First-principles data

Within r2SCAN+rVV10 with HSE06 band edges, the rubidium calcium fluoride (100)/cesium hydride (100) interface is found to have a valence-band offset (RbCaF3 minus CsH) of -4.40 eV and a conduction-band offset (RbCaF3 minus CsH) of 1.09 eV. strontium(0001) grown on KLaO2(0001) was studied in r2SCAN+rVV10 (remark: this method failed a lab check: work of separation), where its W_sep equals 0.133 J/m^2. Pd2B(010) grown on Ti3AlC(100) was studied in r2SCAN+rVV10, where its W_sep equals 3.58 J/m^2, its minimum distance across the interface d_min equals 2.17 angstrom and its interfacial contact potential equals 0.770 eV. Pm-3m ErMg(110) on Pm-3m LaAlO3(110) was studied in r2SCAN+rVV10, where its minimum distance across the interface d_min equals 2.12 angstrom and its dipole-induced potential shift at the interface equals 0.995 eV. Within r2SCAN+rVV10, I41md NbP(001) on Pmc21 InGaN2(010) [wurtzite (10-10)] is found to have a minimum distance across the interface d_min of 2.08 angstrom and a dipole-induced potential shift at the interface of 0.165 eV. Within r2SCAN+rVV10, aluminum arsenide (110) grown on indium nitride (11-20) is found to have a W_sep of 1.49 J/m^2, a minimum distance across the interface d_min of 1.85 angstrom and a dipole-induced potential shift at the interface of 0.617 eV. Within r2SCAN+rVV10, cubic cadmium sulfide (111)B grown on RbLaS2(0001), coincidence cell 3 is found to have a W_sep of 0.827 J/m^2, a minimum distance across the interface d_min of 2.38 angstrom and a dipole-induced potential shift at the interface of 3.81 eV. Within r2SCAN+rVV10, magnesium molybdate (010) grown on monoclinic bismuth vanadate (110), coincidence cell 2 is found to have a W_sep of 0.391 J/m^2, a minimum distance across the interface d_min of 2.08 angstrom and a dipole-induced potential shift at the interface of 0.571 eV. Within HSE06+SOC, In0.4375Ga0.5625Sb/In0.5Al0.5As0.4375Sb0.5625 on In0.375Al0.625Sb(001) is found to have a conduction-band offset (In0.5Al0.5As0.4375Sb0.5625 minus In0.4375Ga0.5625Sb) of 0.161 eV, a valence-band offset (In0.4375Ga0.5625Sb minus In0.5Al0.5As0.4375Sb0.5625) of 0.336 eV, a computed band gap of In0.4375Ga0.5625Sb of 0.227 eV and a computed band gap of In0.5Al0.5As0.4375Sb0.5625 of 0.724 eV. the amorphous zirconia/GaZn interface was studied in DFT (r2SCAN) (remark: a learned potential made the glass; this method failed a lab check: effective work function on HfO₂), where its metal gate effective work function equals 3.91 eV. AgMg(110) on Ti2N(110) (anti-rutile structure) was studied in r2SCAN+rVV10, where its W_sep equals 2.31 J/m^2, its work of adhesion (capped at twice the metal surface energy) equals 2.18 J/m^2, its contact angle θ equals 0 ° and its interfacial distance equals 1.69 angstrom. Fm-3m Pd(100) on Pn-3m Cu2O(110) was studied in r2SCAN+rVV10 (remark: this method failed a lab check: work of separation), where its W_sep equals 2.10 J/m^2. Within r2SCAN+rVV10, NbGa3(001) grown on cubic zinc sulfide (100) is found to have a minimum distance across the interface d_min of 2.62 angstrom and a dipole-induced potential shift at the interface of 0.196 eV. the HfPdSn(110)/AgScO2(01-12) interface, coincidence cell 2 was studied in r2SCAN+rVV10 with HSE06 band edges, where its valence-band offset (HfPdSn minus AgScO2) equals 1.85 eV and its conduction-band offset (HfPdSn minus AgScO2) equals -1.09 eV. Within r2SCAN+rVV10, lutetium nitride (100) grown on Sr3GeO(010) is found to have a minimum distance across the interface d_min of 2.13 angstrom and a dipole-induced potential shift at the interface of 0.261 eV. Within r2SCAN+rVV10, Fm-3m ThN(100) on Pbca ZnAs(001), fit 2 is found to have a minimum distance across the interface d_min of 2.16 angstrom and a dipole-induced potential shift at the interface of -1.89 eV.